- MFM capacitor of tetragonal (P4mm) KNbO3 (001) with its Ir-terminated IrAl(001) top and bottom electrodes shorted, thickness 17 cation planes, terminated by KO, IrAl in the CsCl structure strained to match the ferroelectric, abrupt junctions, single-domain state, plane 1 at the interface that P points away from: r²SCAN+rVV10 (remark: not checked against measurements; the electrode is strained by up to 6.1%) Fermi-level density of states of cation layer 1 0.16 per eV per cation, Fermi-level density of states of cation layer 2 0.021 per eV per cation, Fermi-level density of states of cation layer 3 0.00073 per eV per cation, Fermi-level density of states of cation layer 4 0.0016 per eV per cation, Fermi-level density of states of cation layer 5 2.4e-05 per eV per cation, Fermi-level density of states of cation layer 6 0.00025 per eV per cation
- a shorted capacitor of polar (Pca21) ZrO2 (111) between Ir(111) electrodes, 6 cation planes thick, fcc Ir strained to fit the film, abrupt single-domain model, polarization counted from cubic fluorite, planes counted from the interface that the polarization points away from: r²SCAN+rVV10 (remark: not checked against measurements) Fermi-level density of states of cation layer 1 0.040 per eV per cation, Fermi-level density of states of cation layer 2 0.0023 per eV per cation, Fermi-level density of states of cation layer 3 0.00012 per eV per cation, Fermi-level density of states of cation layer 4 0.00015 per eV per cation, Fermi-level density of states of cation layer 5 0.0027 per eV per cation, Fermi-level density of states of cation layer 6 0.053 per eV per cation
- ferroelectric o-phase (Pca21) Hf0.5Zr0.5O2 (111) layer between two grounded Ru (0001) contacts, 6 cation planes thick, ordered alloy, hcp Ru strained to fit the film, abrupt single-domain model, polarization counted from cubic fluorite, polarized from bottom to top, with one added O atom just above cation plane 5 from the bottom (by its place in the cubic fluorite), one per 45 Å², neutral cell, planes counted from the interface that the polarization points away from: r²SCAN+rVV10 (remark: not checked against measurements) Fermi-level density of states of cation layer 1 0.088 per eV per cation, Fermi-level density of states of cation layer 2 0.0054 per eV per cation, Fermi-level density of states of cation layer 3 0.00028 per eV per cation, Fermi-level density of states of cation layer 4 0.00029 per eV per cation, Fermi-level density of states of cation layer 5 0.0071 per eV per cation, Fermi-level density of states of cation layer 6 0.12 per eV per cation
- ferroelectric o-phase (Pca21) Hf0.5Zr0.5O2 (001) layer between two grounded Mo (110) contacts, 8 cation planes thick, ordered alloy, bcc Mo strained to fit the film, abrupt single-domain model, polarization counted from cubic fluorite, with 1/2 O removed for each outermost cation at its top interface, polarized away from the top interface, planes counted from the interface that the polarization points away from: r²SCAN+rVV10 (remark: not checked against measurements) Fermi-level density of states of cation layer 1 0.14 per eV per cation, Fermi-level density of states of cation layer 2 0.0092 per eV per cation, Fermi-level density of states of cation layer 3 0.00054 per eV per cation, Fermi-level density of states of cation layer 4 4.2e-05 per eV per cation, Fermi-level density of states of cation layer 5 4.6e-05 per eV per cation, Fermi-level density of states of cation layer 6 0.00060 per eV per cation
- ferroelectric o-phase (Pca21) ZrO2 (111) layer between two grounded Ru (0001) contacts, 4 cation planes thick, hcp Ru strained to fit the film, abrupt single-domain model, polarization counted from cubic fluorite, planes counted from the interface that the polarization points away from: r²SCAN+rVV10 (remark: not checked against measurements) Fermi-level density of states of cation layer 1 0.087 per eV per cation, Fermi-level density of states of cation layer 2 0.0049 per eV per cation, Fermi-level density of states of cation layer 3 0.0059 per eV per cation, Fermi-level density of states of cation layer 4 0.11 per eV per cation
- a shorted capacitor of wurtzite AlN (0001) between Pt(111) electrodes, 16 cation planes thick, fcc Pt strained to fit the film, abrupt single-domain model, planes counted from the interface that the polarization points away from: r²SCAN+rVV10 (remark: not checked against measurements; an electrode reconstructed) Fermi-level density of states of cation layer 1 0.0066 per eV per cation, Fermi-level density of states of cation layer 2 0.0013 per eV per cation, Fermi-level density of states of cation layer 3 0.00014 per eV per cation, Fermi-level density of states of cation layer 4 1.4e-05 per eV per cation, Fermi-level density of states of cation layer 5 1.8e-06 per eV per cation, Fermi-level density of states of cation layer 6 2.1e-07 per eV per cation
- shorted MIM capacitor with a wurtzite Al0.67Sc0.33N(0001) dielectric and Ir(111) electrodes, 8 cation monolayers, alloy ordered with zigzag chains of the minor cation, misfit taken up by straining the fcc Ir, atomically abrupt interfaces, no domain walls, numbering starts at the interface with negative polarization charge: r²SCAN+rVV10 (remark: not checked against measurements) Fermi-level density of states of cation layer 1 0.031 per eV per cation, Fermi-level density of states of cation layer 2 0.0033 per eV per cation, Fermi-level density of states of cation layer 3 0.00037 per eV per cation, Fermi-level density of states of cation layer 4 7.9e-05 per eV per cation, Fermi-level density of states of cation layer 5 0.00022 per eV per cation, Fermi-level density of states of cation layer 6 0.00090 per eV per cation
- shorted MIM capacitor with a wurtzite Al0.67Sc0.33N(0001) dielectric and Al(111) electrodes, 8 cation planes thick, ordered alloy with zigzag chains of the rarer cation, fcc Al strained to fit the film, abrupt single-domain model, with 1 N added for each outermost cation at its top interface, polarized toward the top interface, planes counted from the interface that the polarization points away from: r²SCAN+rVV10 (remark: not checked against measurements; an electrode reconstructed) Fermi-level density of states of cation layer 1 0.021 per eV per cation, Fermi-level density of states of cation layer 2 0.0031 per eV per cation, Fermi-level density of states of cation layer 3 0.00045 per eV per cation, Fermi-level density of states of cation layer 4 0.00013 per eV per cation, Fermi-level density of states of cation layer 5 8.2e-05 per eV per cation, Fermi-level density of states of cation layer 6 0.00019 per eV per cation
- ferroelectric orthorhombic (Pca2_1) Hf0.5Zr0.5O2(001) sandwiched between RhAl(110) electrodes under short-circuit conditions, 8 cation planes thick, ordered alloy, CsCl-type RhAl strained to fit the film, abrupt single-domain model, polarization counted from cubic fluorite, polarized from bottom to top, with one O moved from the film's outermost layer into the electrode at the top interface, one per 79 Å², neutral cell, planes counted from the interface that the polarization points away from: r²SCAN+rVV10 (remark: not checked against measurements; an electrode reconstructed; the defect is spread over several sites) Fermi-level density of states of cation layer 1 0.034 per eV per cation, Fermi-level density of states of cation layer 2 0.0016 per eV per cation, Fermi-level density of states of cation layer 3 0.00014 per eV per cation, Fermi-level density of states of cation layer 4 1.3e-05 per eV per cation, Fermi-level density of states of cation layer 5 3.2e-05 per eV per cation, Fermi-level density of states of cation layer 6 0.00043 per eV per cation
- shorted MIM capacitor with a wurtzite Al0.67Sc0.33N(0001) dielectric and Pt(111) electrodes, 8 cation planes thick, ordered alloy with zigzag chains of the rarer cation, fcc Pt strained to fit the film, abrupt single-domain model, with 2/3 N added for each outermost cation at its top interface, polarized away from the top interface, planes counted from the interface that the polarization points away from: r²SCAN+rVV10 (remark: not checked against measurements; an electrode reconstructed) Fermi-level density of states of cation layer 1 0.012 per eV per cation, Fermi-level density of states of cation layer 2 0.0018 per eV per cation, Fermi-level density of states of cation layer 3 0.00030 per eV per cation, Fermi-level density of states of cation layer 4 9.4e-05 per eV per cation, Fermi-level density of states of cation layer 5 0.00036 per eV per cation, Fermi-level density of states of cation layer 6 0.00077 per eV per cation
- shorted MIM capacitor with a wurtzite GaN(0001) dielectric and Rh(111) electrodes, monodomain ferroelectric 8 cation layers thick, fcc Rh strained to be commensurate with it, sharp interfaces, layers indexed from the interface where P points into the film: r²SCAN+rVV10 (remark: not checked against measurements) Fermi-level density of states of cation layer 1 0.045 per eV per cation, Fermi-level density of states of cation layer 2 0.0046 per eV per cation, Fermi-level density of states of cation layer 3 0.00077 per eV per cation, Fermi-level density of states of cation layer 4 0.00027 per eV per cation, Fermi-level density of states of cation layer 5 0.00070 per eV per cation, Fermi-level density of states of cation layer 6 0.0035 per eV per cation
- a shorted capacitor of polar (Pca21) Hf0.5Zr0.5O2 (001) between Pt(110) electrodes, 8 cation planes thick, ordered alloy, fcc Pt strained to fit the film, abrupt single-domain model, polarization counted from cubic fluorite, planes counted from the interface that the polarization points away from: r²SCAN+rVV10 (remark: not checked against measurements; the electrode is strained by up to 5.7%; an electrode reconstructed) Fermi-level density of states of cation layer 1 0.034 per eV per cation, Fermi-level density of states of cation layer 2 0.0028 per eV per cation, Fermi-level density of states of cation layer 3 0.00017 per eV per cation, Fermi-level density of states of cation layer 4 1.4e-05 per eV per cation, Fermi-level density of states of cation layer 5 2.1e-05 per eV per cation, Fermi-level density of states of cation layer 6 0.00027 per eV per cation